Within optB88-vdW, Sc3Ru2Zn [P4/mmm, no. 123] is found to have a volume of 17.2 Å³ per atom.